At the ωB97X-D3(BJ) level, the transition state of the gas-phase protolysis InCp + HBr → InBr + CpH (singlet-state reaction) shows an imaginary frequency magnitude of 945 cm-1 and a q_Hirshfeld (first reactant fragment) of 0.13 e.

According to r2SCAN meta-GGA, hafnium-site silver (Ag_Hf) in tetragonal hafnium(IV) oxide has a net atomic charge of Ag from Bader analysis, defect charge state +1 of 1.30 e, a net atomic charge of Ag from Bader analysis, defect charge state -1 of 1.25 e, a net atomic charge of Ag from Bader analysis, defect charge state -2 of 1.04 e, a net atomic charge of Ag from Bader analysis, defect charge state -3 of 0.67 e and a net atomic charge of Ag from Bader analysis, defect charge state -4 of 0.65 e.

At the HSE06 on r2SCAN geometries level, 1.3×10²¹ cm⁻³ Cd-doped SiC (polytype 4H, P63mc, C-site dopant fraction 2.78%) (r2SCAN cell dimensions of the dopant-free crystal, periodic neutral dopants, h site 4-fold coordinated by Si, local point group 3m, spin-orbit effects excluded) (remark: not checked against measurements; another form is close in energy, and other methods may prefer it) shows a mag. moment/dopant of 0.50 Bohr magnetons, a magnetic moment of the cadmium atom of 0.10 Bohr magnetons and a magnetization on the sites adjacent to Cd of 0.11 Bohr magnetons.

According to ωB97M-V/SMD//B3LYP-D4, In–P oxidation by H₂O₂(aq) in InP modeled as the In(OH)₂(H₂O)-PH₂ cluster (extra explicit H2O: 6, etchant: 1 mol/L, reaction type: multistep oxidation) (remark: this method missed its lab check; includes the metal's uptake of water; the metal may hold too few waters) has a Gibbs energy change ΔG for forming the prereaction complex from the separated reactants at 25 °C of -22.0 kJ mol⁻¹, a Gibbs free energy of the first transition state (In-O bond formation and 2 H transfers) relative to the separated reactants at 25 °C of 13.0 kJ mol⁻¹, a G(intermediate) − G(separated reactants) at 25 °C (bond intact, new non-aqua ligand on the metal) of -11.7 kJ mol⁻¹ and a G_rel of the product complex (25 °C, reference: infinitely separated reactants) of -341.1 kJ mol⁻¹.

At the r2SCAN+rVV10 level, an antiparallel bilayer of H-WTe2 on PtS2 with its upper layer shifted 1/6 of the cell's long diagonal from AbC CbC stacking (sites lettered from the bottom, anions in capitals, strained to a common lattice, AbC AcA is at 1/3) (remark: not checked against measurements) shows an energy relative to AbC AcA stacking of 69.00 meV per unit cell, an interlayer distance between facing atomic planes of 3.661 angstrom and an out-of-plane potential difference (top minus bottom, in vacuum) of 211.6 mV.

At the HSE06 hybrid DFT level, Rh on Mg's site in MgO (Fm-3m) (net spin 0 μB at charge +1 and 1 μB at charge 0) (remark: from an extrapolated curve; such barriers missed their lab check, and real ones can be far lower) shows a height of the crossing point above the initial-state minimum in the configuration coordinate diagram, electron capture at q = +1 of 0.19 eV.

At the r2SCAN+rVV10 level, a single Pd adatom at an A step (with a square microfacet) of Co(0001) shows an adsorption energy difference between the foot of the step and the terrace (step minus terrace, negative if the step is favored) of -0.846 eV.

According to HSE06 on r2SCAN geometries, the recoil ejection of O from the surface of bare monoclinic ZrO₂(-111) slab (velocity given to the outermost O atom at 50° from the outward normal, random unshadowed azimuth, O-Zr bonds to the surface: 2, 1.33 nm² cell, T = 0 K) (remark: not checked against measurements) has an energy to remove a neutral O atom to infinity without relaxation of 9.18 eV.